Simulation summary

Formula & Space group & Case & Functional & Remark & Result \\
\hline
InGaZnO4 (space group R3m) doped with 3.1×10²¹ cm⁻³ La on 25% of the Zn sites & - & non-SOC calculation, crystal with distinct Ga and Zn layers, ordered array of charge-neutral dopants, undoped lattice constants from r2SCAN & DFT-r2SCAN & not checked against measurements & EF − EC (undoped host with the same number of electrons in jellium) 1.997 eV \\
InGaZnO4 in the amorphous phase & - & Ga atom (bonded to 5 O; 3.94 Å from the defect) at an O vacancy holding one H (charge +1; as H on metal; the missing O was bonded to 1 Ga and 2 Zn; nearest metals Zn at 1.8 Å, Zn at 2.6 Å, Ga at 3.5 Å, Zn at 3.6 Å and Zn at 3.6 Å) & DFT-r2SCAN & such values missed their lab check; a learned potential made the glass; includes a lasting rearrangement of the glass & ⁷¹Ga NMR quadrupolar coupling parameter C_Q 13.9 MHz; EFG tensor asymmetry 0.87 \\
decomposition of chemisorbed or physisorbed SiCl2CH3 to surface-bound SiClCH3 and Cl on Co/Si-terminated CoSi(100) & - & - & r2SCAN+rVV10//rev-vdW-DF2 & not checked against measurements; the slab's lower magnetic state isn't used & reaction energy E_rxn, non-interacting separate adsorbates -0.12 eV \\
gas-phase electron-impact dissociative ionization RhOCl2 + e⁻ → O⁺ + RhCl2 + 2e⁻ & - & - & ωB97M-V//ωB97X-D3(BJ) & not checked against measurements & Eth (thermochemical, 0 K) 16.90 eV \\
amorphous phase of In-Ga-Zn-O with 5:1:6 cation stoichiometry & - & O atom (bonded to 2 In and 2 Zn; 3.63 Å from the defect) (the lower in coupling of 2 such) at an O vacancy (charge 0; the missing O was bonded to 2 In and 2 Zn; nearest metals Zn at 1.7 Å, In at 1.8 Å, In at 2.0 Å, Zn at 2.4 Å and Zn at 3.1 Å) & DFT-r2SCAN & such values missed their lab check; a learned potential made the glass; the sign means little, as η is near 1 & electric quadrupole coupling constant C_Q of the O-17 nucleus 2.10 MHz; EFG tensor asymmetry 0.96 \\
TaSi2 & P6222, No. 180 & Mo_Ta, chemical potentials bounded by the elemental phases or spontaneous vacancy formation, competing compounds not considered & RPBE on r2SCAN geometries & not checked against measurements & Mo impurity formation energy in the Ta-rich limit, referenced to bulk Mo 0.17 eV; Mo impurity formation energy in the Si-rich limit, referenced to bulk Mo -1.16 eV \\
bare m-HfO2(-111) surface & - & C atom (in C6H16NSi; bonded to H, N and 2 C; one of 2 alike) of reacted SiH3(NiPr2) (split into C6H16NSi (on O) and H (on Hf)), surface concentration Γ = 0.76 nm⁻² & r2SCAN ΔSCF on r2SCAN+rVV10 geometries & its lab check passed, but had no case like this; other products may be lower & carbon 1s ionisation energy referred to the adsorbate-free surface's vacuum level after calibration against a single measured line 291.13 eV \\
Cu & Fm-3m, No. 225 & substitutional Mg-F pair (both on Cu sites), supercell, N_sites = 108 & PBEsol on rescaled r2SCAN geometries & the same calculation in r2SCAN missed its lab check on indium's pairs in Cu and Ag & maximum binding energy among the configurations examined (attraction positive) 0.701 eV \\
Zr3Al & Pm-3m & interstitial Al, in an open site, not as a dumbbell, lowest such form found & DFT-r2SCAN & - & Ω_rel (supercell size: 108 sites) 25.1 Å3; Bader net charge of the aluminum interstitial -1.58 e \\
β-Si3N4 & P63/m, No. 176 & (Si_N–H_i) defect complex, charge +1, spin 1/2, on the N site with 3 Si at a mean 1.74 Å, about Cs symmetry, nucleus: H with 1 Si at 1.47 Å, part of the defect, 1.47 Å from the atom with the most spin & PBEsol on HSE06 geometries & this charge is never the stable one & ¹H isotropic hyperfine coupling constant -12.3 MHz; T(¹H) (A∥ = A_iso + 2T) 3.49 MHz; site spin magnetisation (Voronoi-cell integration) 0.003 electrons \\
polar orthorhombic (Pca21) ZrO2 with Dy on 18.8% of the cation sites and compensating vacancies on 4.69% of the O sites & - & relaxed lattice parameters and positions (zero stress), one Zr26Dy6O61 SQS, no configurational averaging & DFT-r2SCAN & not checked against measurements; the polar phase is strongly distorted; a more distorted form of the stress-free polar phase is lower & VRH bulk modulus 190 GPa; Hill average of the shear modulus, μH 79 GPa \\
clean GaAs(001) β2(2×4) & - & reaction Ga(CH3)3(g) → Ga(CH3)2* + CH3* (dissociative adsorption) at the two atoms of one dimer (bare As and bare As), upper dimer, 2.55 nm² supercell & r2SCAN+rVV10 & - & ZPE contribution to the surface reaction barrier Ea, referenced to the adsorbed reactant 0.01 eV; difference in zero-point energy between the transition state and the separated reactants 0.04 eV; ZPE correction to the adsorption energy of the unreacted adsorbed state 0.03 eV; ZPE contribution to the overall reaction energy, from the separated reactants to the product 0.08 eV \\
Ba5Al5Sn & P-6m2, No. 187 & r²SCAN geometry & LAK + Boltzmann transport with a constant mean free path & the same calculation in r2SCAN missed its lab check & apparent Hall density at T = 295 K based on the magnitude of the average RH 0.839 ×10²² cm⁻³; Hall mobility per nm of mean free path at 295 K 1.50 cm2/V·s \\
O vacancy near the interface of HfO2/SiO2 on the (001) surface of Si & - & in HfO2 (amorphous), distance 2.7 Å to the first SiO2–HfO2 boundary, interface 2, site with 3-fold hafnium coordination & DFT-r2SCAN & one site in one model; the same calculation in HSE06 missed its lab check & defect level (+1/0) above EV of silicon 0.55 eV \\
thermal ALD recipe for IrAl on IrAl(110) (Al/Ir termination, pulse 1: Ir(acac)(CO)2, pulse 2: Al(CH3)3, pulse 3: H2) & - & doses: 10 Pa for 2 s then 100 Pa for 10 s then 100 Pa for 10 s, with 5 s purges, acac: acetylacetonate & a mean-field microkinetic model on optB88-vdW//rev-vdW-DF2 (worse than guessing on published processes) & this model missed its lab check; growth from the precursor alone may be false; the model has no sink for the precursor's carbon, so any that stays limits growth; self-limited growth, off the film's composition, with solid C favoured; not yet steady & net areal density of Al atoms added per cycle at 300 °C 2.1 atoms/nm²; net areal density of Ir atoms added per cycle at 300 °C 0.70 atoms/nm² \\
gas-phase reaction ZrEt → Zr + Et & - & - & a collision-limit estimate on PBE0-D3(BJ) & not checked against measurements; a ground state's spin is unsure; spin-orbit coupling is treated only roughly & log10(k∞,max/s⁻¹) at 200 °C -9.5; log10(k∞,max/s⁻¹) at 300 °C -5.0; log10(k∞,max/s⁻¹) at 400 °C -1.8 \\